First-principles data

crystal  space group  case  functional  remark  result
ScRhSi₂  No. 62  r2SCAN cell and atomic positions, with c > a > b  LAK + Boltzmann transport with a constant mean free path  the same calculation in r2SCAN missed its lab check; may not be converged; so anisotropic that a polycrystal's value can lie far from the mean  Hall carrier concentration n_H at 295 K (from the magnitude of the mean R_H) 4.70 ×10²² cm⁻³; Hall mobility per nm of mean free path at 295 K 0.344 cm² V⁻¹ s⁻¹
reaction in which aqueous H₂O₂ oxidizes the silicon–silicon bond of the Si(GeH₃)₂(OH)-SiH₃ cluster model for SiGe  -  3 extra explicit H2O, [etchant] = 1 M, multistep oxidation pathway  r2SCAN-D4/SMD//B3LYP-D4  this method missed its lab check  ΔG‡ at 25 °C (maximum rise in G from the reactants or any prior minimum) 63.8 kJ/mol; common logarithm of the transition-state theory (TST) rate per bond per second in 1 molar etchant at 25 °C 1.6
gaseous VFCl3  -  -  ωB97M-V//PBE0-D3(BJ)  -  ground-state spin multiplicity (2S+1) 2
the gas-phase reaction PCl2I → PCl2 + I  -  -  r2SCAN-D4//PBE0-D3(BJ)  -  BDE at 298 K 183.2 kJ/mol
the gas-phase dissociative electron attachment e⁻ + SI → S⁻ + I  -  -  PBE0-D3(BJ)//ωB97X-D3(BJ)  not checked against measurements  thermodynamic threshold (T = 0 K) 0.27 eV
c-silicon  -  complex of a tin substitutional and the carbon interstitial, charge 0, Cs symmetry, local vibrational mode: the highest of 3  RPBE at r2SCAN's lattice  -  harmonic wavenumber for a supercell of 64 lattice sites with single-k-point sampling 1048 1/cm
amorphous HfO2 on amorphous SiO2  -  Hf atom (bonded to 5 O at 1.94 to 2.19 Å and 1 F at 2.33 Å; bonded to the added F; 1.4 Å into the amorphous HfO2 from the interface) at an O vacancy with added F (charge +1; 0.1 Å into the amorphous HfO2 from the interface) in a stack  HSE06 ΔSCF  atoms' shifts narrowly missed their lab check; one small model of the interface; the frozen core made Hf's shifts 21% too large in test molecules  Hf 4f binding energy shift relative to the average inside the defect-free amorphous HfO₂ 0.34 eV
gas-phase protolysis Ir(C2H4)2Cp + HCl → Ir(C2H4)2Cl + CpH  -  -  ωB97M-V//ωB97X-D3(BJ)  this method missed its lab check on transition metals' reaction enthalpies  ΔH_r(T = 298 K) 122.5 kJ/mol; Gibbs free energy change for the reaction at 100 °C and 1 bar 106.9 kJ/mol; Gibbs free energy change for the reaction at 200 °C and 1 bar 102.8 kJ/mol; Gibbs free energy change for the reaction at 300 °C and 1 bar 98.8 kJ/mol; Gibbs free energy change for the reaction at 400 °C and 1 bar 95.0 kJ/mol
HCl on the Si-terminated C49-TiSi₂(021) surface (a < c < b)  -  -  detailed balance with unit sticking on r2SCAN+rVV10//rev-vdW-DF2  the same calculation in rev-vdW-DF2 missed its lab check on binding energies  log10 k_des (s⁻¹) at 200 °C 11.9; log10 k_des (s⁻¹) at 300 °C 12.2; log10 k_des (s⁻¹) at 400 °C 12.5
breakup of surface-bound CH₃C(O)CHC(CH₂)O into an adsorbed CH₃C(O)CHCCH₂ fragment and one oxygen adatom on the scandium/silicon-terminated (010) face of ScSi (c the shortest axis, b the longest)  -  -  rev-vdW-DF2  the program warned about an electronic state  length of the breaking C-O bond in the transition state 1.73 Å; abs(ν_imag) at the TS, rigid slab 342 1/cm; net charge on the adsorbate at the saddle point (Bader partitioning) -2.57 e; ZPE correction to the forward barrier -0.09 eV
gaseous GeMe3(OAc)  -  name: (acetato)trimethylgermane  ωB97M-V//ωB97X-D3(BJ)  the ion is at best metastable  Ge 4p character of the excess-electron orbital in the fragmented anion 66 %; C 2p character of the excess-electron orbital in the fragmented anion 11 %; H 1s character of the excess-electron orbital in the fragmented anion 9 %; Ge 4s character of the excess-electron orbital in the fragmented anion 9 %; r.m.s. radius of the captured electron's orbital in the anion after dissociation 1.9 Å
clean Ru(0001) surface  -  surface Ru atom (bonded to 9 Ru, and to N of the adsorbate; 0.1 Å above the adsorbate-free surface's top heavy atom; one of 3 alike) beside intact adsorbed NH, surface coverage 0.99 nm⁻²  RPBE ΔSCF on r2SCAN+rVV10 geometries  -  Ru 3d5/2 core-level binding energy relative to E_F (calibrated against one experimental peak) 279.90 eV; Ru 3d5/2 core-level shift with respect to the substrate line -0.10 eV
MeSH adsorbed on bare β-Mo2N(001)  -  coverage 0.69 per nm², reacted: split into CH3S (on Mo) and H (on Mo), 1 S-H bond opened  RPBE  the same calculation in r2SCAN+rVV10 missed its lab check; the surface is metastable, as it has a lower form; other products may be lower  reactive adsorption energy from the gas (negative if exothermic) -1.80 eV
amorphous InGaZnO4 (cooled at 270 K/ps)  -  O atom (bonded to 1 In, 1 Ga and 1 Zn; to 1 In, 1 Ga and 2 Zn without the defect; 2.65 Å from the defect) at interstitial H (charge -1; as H on metal; nearest metals Zn at 1.6 Å, Ga at 2.4 Å, Ga at 2.6 Å, Zn at 3.3 Å and Zn at 3.4 Å)  HSE06 on r2SCAN geometries  such values missed their lab check; a learned potential made the glass; usually not the lowest form at this charge; includes a lasting rearrangement of the glass  C_Q (e²qQ/h) of ¹⁷O 5.41 MHz
amorphous In-Ga oxide (In:Ga = 3:1)  -  O atom (bonded to 1 In and 2 Ga; 2.99 Å from the defect) at an O vacancy (charge 0; the missing O was bonded to 2 In and 1 Ga; nearest metals Ga at 1.6 Å, In at 2.0 Å, In at 2.6 Å, In at 2.9 Å and In at 3.7 Å)  r2SCAN  not checked against measurements; a learned potential made the glass; with the core hole its sign may differ  initial-state O 1s core-level binding energy shift relative to the O average in the defect-free film 0.32 eV; initial-state O 1s core-level shift (CLS) from the same atom's binding energy in the pristine structure -0.19 eV
In-Ga-Zn oxide (amorphous, 1:3:6 metal atomic ratio)  -  Zn atom (neighbours O at 1.96, 2.00, 2.12 and 2.16 Å; H at 1.72 Å; nearest metal Zn at 3.16 Å; 1.72 Å from the defect) at interstitial H (charge 0; as H on metal; nearest metals Zn at 1.7 Å, Zn at 1.7 Å, Ga at 2.5 Å, Zn at 2.9 Å and In at 3.4 Å)  r2SCAN  a learned potential made the glass; the structure isn't a minimum in HSE06; this form is never the stable one in HSE06  s-channel spin population in the atom's projector augmented-wave sphere -0.002 electrons; p component of the local spin magnetization in the PAW sphere 0.019 electrons; on-site d spin population (PAW sphere) 0.050 electrons
freestanding (100)-oriented monoclinic ZrO₂ (P21/c) thin film with a thickness of 6 cation layers  -  1 H₂O(ads) per side per cell, cell area 28 Å²  r2SCAN+rVV10  not checked against measurements  mean cation–O bond length for 2-coordinate O at the surface 1.98 Å; mean Bader charge of 2-coordinate oxygen at the surface -1.22 e; mean cation–O bond length for 4-coordinate O at the surface 2.23 Å; mean Bader charge of 4-coordinate oxygen at the surface -1.37 e; ⟨d_M–OH⟩ for 1-coordinate surface OH 2.05 Å; average Bader charge per surface OH with 1 cation neighbor -0.66 e
solution-phase reaction HF + SiH(OH)(AsH₂)(SiH₃) → SiF(OH)(AsH₂)(SiH₃) + H₂ (solvent: water)  -  undissociated solutes at 1 mol L⁻¹ in pure water, no explicit solvent molecules  DLPNO-CCSD(T)/CBS//B3LYP-D4 plus ωB97M-V/SMD solvation  checked against only a few measurements; the continuum hydrates HF too weakly  G(products) − G(reactants) at 25 °C -110.7 kJ/mol
hydroxylated β-Ga₂O₃(010) (5.8 terminal and 5.8 bridging OH/nm²) after adsorption of 0.7 HCl/nm²  -  removal of one surface atom as H2O(g), cell area 1.37 nm²  rev-vdW-DF2//r2SCAN+rVV10  not checked against measurements; an upper bound  E_rem, lowest value among the sites found, any ligands sourced from the surface 0.83 eV
interstitial La in a-Si:H with 10 at.% H  -  total cell charge +2, mean over cells of the lowest-energy site  r2SCAN  a learned potential made the glass; charge or spin leaves the guest in some cells  total magnetization 1 μ_B
5-layer stack of WSe2 in AbA BcB CaC BcB CbC stacking  -  anion positions in capital letters, lowest atomic plane first  HSE06-D3(BJ) on r2SCAN+rVV10 geometries  not checked against measurements  electrostatic potential of the top vacuum region relative to the bottom one -45.3 mV; out-of-plane dipole moment per unit area P_2D (positive upward) -0.401 pC/m
gaseous Si(O)HBr⁺  -  doublet, cation of: bromohydridooxosilicon  ωB97X-D3(BJ)  the ion is at best metastable  harmonic frequency ω_1 (of 6 modes, lowest first) 181 1/cm; harmonic frequency ω_2 (of 6 modes, lowest first) 523 1/cm; harmonic frequency ω_3 (of 6 modes, lowest first) 530 1/cm; harmonic frequency ω_4 (of 6 modes, lowest first) 716 1/cm; harmonic frequency ω_5 (of 6 modes, lowest first) 990 1/cm; harmonic frequency ω_6 (of 6 modes, lowest first) 2347 1/cm
P + Cr system (two neutral atoms in free space)  -  for the lowest state found, signed by the polarity of the chromium end  scalar-relativistic r2SCAN  -  dipole moment function μ(R) at R = 1.1 Å 2.11 D; dipole moment function μ(R) at R = 1.2 Å -0.51 D; dipole moment function μ(R) at R = 1.3 Å 0.51 D; dipole moment function μ(R) at R = 1.4 Å 1.25 D; dipole moment function μ(R) at R = 1.5 Å 1.91 D; dipole moment function μ(R) at R = 1.6 Å 2.44 D
intermediate of the gas-phase oxidative addition Ru(dmbd)(CO)2 + CH4 → RuH(dmbd)(CH3)(CO)2  -  singlet, with both the old and the new bonds; dmbd: 2,3-dimethylbutadiene  PW6B95-D3(BJ)//ωB97X-D3(BJ)  not checked against measurements  relative enthalpy at 298 K (vs. separated reactants) -20.9 kJ/mol
zincite (zinc oxide)  -  complex of silver substituting for zinc and the zinc self-interstitial, charge +1, atom: O with 4 Zn at 1.94 to 2.31 Å and 1 Ag at 2.12 Å, 2.1 Å from the defect  PBEsol ΔSCF on r2SCAN geometries  such values missed their lab check  O 1s binding energy shift with respect to the pristine bulk -0.12 eV
gas-phase negative ion formation via e⁻ + RhO(OH) → Rh(OH)⁻ + O  -  -  r2SCAN-D4//ωB97X-D3(BJ)  not checked against measurements; a ground state's spin is unsure  thermodynamic threshold (T = 0 K) 3.51 eV
LuIrSn  No. 189  r²SCAN geometry  HSE06  -  ballistic conductance per unit area across the (0001) plane 0.554 ×10¹⁵ S/m²; ballistic conductance per unit area across the (101̄0) plane 0.311 ×10¹⁵ S/m²; ballistic conductance per unit area across the (112̄0) plane 0.312 ×10¹⁵ S/m²; ballistic conductance per unit area across the (101̄1) plane 0.507 ×10¹⁵ S/m²
zinc-blende Si₀.₅Ge₀.₅  -  complex of boron substituting for silicon and a germanium vacancy defect, atomically ordered alloy, net magnetization 1 μB/cell (q = 0), 0 μB/cell (q = -1)  HSE06  the same atoms are lower as another defect; the spin is unsure  transition level ε(0/1-) measured from the VBM 0.44 eV; transition level ε(0/1-) measured down from the CBM 0.66 eV
N₂ adsorbate on a hydroxylated Y₂O₃(111) surface (bixbyite structure) with a bridging OH coverage of 3.1 per nm²  -  associative (non-dissociative) adsorption at 0.52 nm⁻²  RPBE-D3//r2SCAN+rVV10  not checked against measurements  adsorption energy, defined as E(adsorbate/surface) − E(surface) − E(free adsorbate) -0.19 eV
BuNH2 adsorbed on amorphous Si3N4 with 4.3 NH2 and 4.3 NH per nm²  -  coverage 0.86 per nm², intact  r2SCAN+rVV10  one small patch, and a learned potential made the glass; the surface is metastable, as it has a lower form; a bond of the surface opens  Q_Bader(adsorbate), net 0.00 e; vacuum energy level shift on adsorption -0.45 eV
SiHI₂ adsorbate on the Ni/Si-terminated NiSi(111) slab with a pre-existing Si adlayer of 2.6 atoms nm⁻²  -  A = 1.16 nm²  rev-vdW-DF2  -  shortest Si-Si bond length at the adsorbate/surface interface 2.35 Å; largest I-Si bond length inside the adsorbate 2.48 Å; r(Si–H) within the adsorbate 1.49 Å
In-Ga-Zn oxide (amorphous, 1:3:2 metal atomic ratio)  -  Zn atom (bonded to 4 O at 1.92 to 2.11 Å), quenched sample no. 2, free of defects  r2SCAN  such values missed their lab check; a learned potential made the glass  C_Q(⁶⁷Zn) 27.5 MHz; η_Q 0.77